Calculated properties

tetragonal ScRhPtSn (space group I-4m2, no. 119), (100) face, d_slab = 8.4 Å; r2SCAN; vacuum work function: 4.04 eV
Ba2CaCu2ZnO6 (space group P4/mmm), (101) surface, 7.3 Å film; PBEsol; vacuum work function: 3.90 eV
tetragonal Sc3RhCo2 (space group P4/mmm, no. 123), (101) face, d_slab = 11.8 Å; PBEsol; vacuum work function: 3.49 eV
tetragonal YTaGe (space group P4/nmm, no. 129), (100) face, d_slab = 4.0 Å; vdW-DF3-opt1; vacuum work function: 3.45 eV
CaZr4Zn5 (space group P4/mmm), (101) surface, 9.9 Å film; AM05; vacuum work function: 2.92 eV
orthorhombic CaMg5Ga2 (space group Immm, no. 71), (010) face, d_slab = 12.6 Å; r2SCAN+SOC; vacuum work function: 3.23 eV
trigonal TiPt3Si6 (space group P3m1, no. 156), (11-20) face, d_slab = 3.8 Å; v2-sregTM; vacuum work function: 4.76 eV
NiZrGeAs (space group P4/nmm), (100) surface, 7.4 Å film; GAM; vacuum work function: 4.23 eV